DFT results

crystal	space group	case	method	remark	result
copper	#225	(111) cleavage through a layer of substitutional Bi on Cu sites, Bi areal density 18.09 nm⁻², i.e. 1 per 2D primitive cell, uncharged cell, interlayer spacing 2.06 Å at the cut	RPBE on rescaled r2SCAN geometries	not checked against measurements; the guests by themselves already part the crystal	relaxed W_sep (total for the two surfaces) 0.578 J m-2
PbSe	Fm-3m	cleavage on the (110) plane, with a stepped cut in a cell of 6.18 × 8.74 Å	r²SCAN	not checked against measurements	relaxed cleavage energy (sum over both faces, most stable structure found in r2SCAN) 0.645 J m-2
silicon carbide	#186	mode I cleavage on (11-20), 4H, initial layer spacing at the cut 1.54 Å, two (Si+C)-terminated surfaces	r2SCAN+rVV10 on r2SCAN geometries	not checked against measurements	ideal work of separation to form two surfaces relaxed with (1×1) periodicity 6.56 J m-2; sum of the unrelaxed surface energies of the two cleavage faces (γ1 + γ2) 8.10 J m-2; ideal cleavage strength (rigid separation, estimated at the opening where the r2SCAN stress peaks) 58.8 GPa
iron monoaluminide	#221	mode I cleavage on (111), stepped cleavage surface, 4.02 Å × 6.96 Å surface cell	r2SCAN+rVV10 on r2SCAN geometries	not checked against measurements	relaxed cleavage energy (sum over both faces, most stable structure found in r2SCAN) 6.11 J m-2
molybdenum	#229	(100) cleavage through a layer of substitutional Hf on Mo sites, Hf coverage 2.52 atoms nm⁻² or 1 per 4 primitive 1×1 cells, no net cell charge, cleavage through a 1.58 Å interlayer gap	PBEsol on rescaled r2SCAN geometries	not checked against measurements; may be of another magnetic state	relaxed W_sep (total for the two surfaces) 6.77 J m-2
rhodium	#225	(111) cleavage through a layer of substitutional Hf on Rh sites, Hf coverage 4.0 atoms nm⁻² or 1 per 4 primitive 1×1 cells, no net cell charge, cleavage through a 2.19 Å interlayer gap	RPBE on rescaled r2SCAN geometries	not checked against measurements; may be of another magnetic state	relaxed W_sep (total for the two surfaces) 3.74 J m-2
cobalt	#194	(0001) cleavage through a layer of substitutional Pt on Co sites, Pt coverage 4.78 atoms nm⁻² or 1 per 4 primitive 1×1 cells, no net cell charge, cleavage through a 1.98 Å interlayer gap	RPBE on rescaled PBEsol geometries	not checked against measurements	relaxed W_sep (total for the two surfaces) 3.40 J m-2
Ru	P63/mmc	cleavage through a sheet of Co on Ru sites in the (0001) plane, 5.26 Co per nm² or 1 per 3 primitive cells of the plane, neutral cell, cut between atomic planes 2.13 Å apart	r2SCAN+rVV10 on r2SCAN geometries	not checked against measurements	relaxed W_sep (total for the two surfaces) 6.14 J m-2
titanium dioxide	#136	mode I cleavage on (111), rutile-type structure, corrugated cleavage plane, the two halves interlocking by 0.24 Å, O outermost on each face	r²SCAN	not checked against measurements; may depend on the slab's thickness; the clean faces are a reconstruction, which may need heat to form	ideal work of separation to form two surfaces relaxed with (1×1) periodicity 2.56 J m-2
niobium	#229	cleavage along a (110) plane decorated with H interstitials, H coverage 3.24 atoms nm⁻² or 1 per 4 primitive 1×1 cells, no net cell charge, cleavage through a 2.34 Å interlayer gap	RPBE on rescaled r2SCAN geometries	not checked against measurements	relaxed W_sep (total for the two surfaces) 3.62 J m-2
hafnium diboride	#191	mode I cleavage on (10-10), AlB2 prototype, cleavage through the 0.91 Å interlayer gap, complementary Hf and B terminations	PBEsol on rescaled r2SCAN geometries	not checked against measurements; may be of another magnetic state	ideal work of separation to form two surfaces relaxed with (1×1) periodicity 8.90 J m-2; sum of the unrelaxed surface energies of the two cleavage faces (γ1 + γ2) 9.90 J m-2; ideal cleavage strength (rigid separation, estimated at the opening where the r2SCAN stress peaks) 60.7 GPa
calcium oxide	#225	mode I cleavage on (110), stepped cleavage surface, 4.79 Å × 6.78 Å surface cell	PBEsol on rescaled r2SCAN geometries	not checked against measurements	relaxed cleavage energy (sum over both faces, most stable structure found in r2SCAN) 2.35 J m-2
InP	P63mc	cleavage on the (10-10) plane, wurtzite structure, cut between atomic planes 2.41 Å apart, with In and P outermost on both sides	r2SCAN+rVV10 on r2SCAN geometries	not checked against measurements	ideal work of separation to form two surfaces relaxed with (1×1) periodicity 1.496 J m-2; sum of the unrelaxed surface energies of the two cleavage faces (γ1 + γ2) 2.26 J m-2; ideal cleavage strength (rigid separation, estimated at the opening where the r2SCAN stress peaks) 14.4 GPa
dimolybdenum carbide	#60	mode I cleavage on (100), ζ-Fe2N type, a < c < b, cut through an atomic plane with its atoms shared between the two faces, both faces C-terminated	PBEsol on rescaled r2SCAN geometries	not checked against measurements	ideal work of separation to form two surfaces relaxed with (1×1) periodicity 6.76 J m-2
boron nitride	#216	mode I cleavage on (110), interplanar spacing 1.28 Å at the cut, both faces terminated by B and N, 2.55 × 7.22 Å reconstruction cell	HSE06 on r2SCAN geometries	not checked against measurements	relaxed cleavage energy (sum over both faces, most stable structure found in r2SCAN) 5.95 J m-2
cadmium telluride	#216	mode I cleavage on (100), interlayer spacing 1.64 Å at the cut, Te termination on one face and Cd on the other	r²SCAN	not checked against measurements; the clean faces are a reconstruction, which may need heat to form; may depend on the slab's thickness	ideal work of separation to form two surfaces relaxed with (1×1) periodicity 2.07 J m-2
MgO	Fm-3m	cleavage on the (111) plane, with a stepped cut in a cell of 5.93 × 5.93 Å at 60°	HSE06 on r2SCAN geometries	not checked against measurements; may depend on the slab's thickness	relaxed cleavage energy (sum over both faces, most stable structure found in r2SCAN) 4.85 J m-2
iridium monosilicide	#62	mode I cleavage on (001), MnP-type structure, axes b < a < c, with a stepped cut in a cell of 5.54 × 6.50 Å	r2SCAN+rVV10 on r2SCAN geometries	not checked against measurements; r2SCAN probably overstates the clean faces' magnetism	relaxed cleavage energy (sum over both faces, most stable structure found in r2SCAN) 4.94 J m-2
tantalum trialuminide	#139	mode I cleavage on (101), D0₂₂, 0.87 Å interlayer spacing across the cut, pure-Al outer layer on each face	PBEsol on rescaled r2SCAN geometries	not checked against measurements; may be of another magnetic state	ideal work of separation to form two surfaces relaxed with (1×1) periodicity 4.62 J m-2; sum of the unrelaxed surface energies of the two cleavage faces (γ1 + γ2) 4.70 J m-2; ideal cleavage strength (rigid separation, estimated at the opening where the r2SCAN stress peaks) 26.7 GPa
platinum cobalt oxide	#166	mode I cleavage on (0001), delafossite structure, interplanar spacing 2.00 Å at the cleavage plane, asymmetric O/Pt terminations	r2SCAN+rVV10 on r2SCAN geometries	not checked against measurements; r2SCAN probably overstates the clean faces' magnetism	ideal work of separation to form two surfaces relaxed with (1×1) periodicity 5.12 J m-2; sum of the unrelaxed surface energies of the two cleavage faces (γ1 + γ2) 5.46 J m-2; ideal cleavage strength (rigid separation, estimated at the opening where the r2SCAN stress peaks) 48.0 GPa
CrSi2	P6222	cleavage on the (0001) plane, C40 structure, cut between atomic planes 2.10 Å apart, with Cr and Si outermost on both sides	r2SCAN+rVV10 on r2SCAN geometries	not checked against measurements	ideal work of separation to form two surfaces relaxed with (1×1) periodicity 4.15 J m-2; sum of the unrelaxed surface energies of the two cleavage faces (γ1 + γ2) 4.36 J m-2; ideal cleavage strength (rigid separation, estimated at the opening where the r2SCAN stress peaks) 38.6 GPa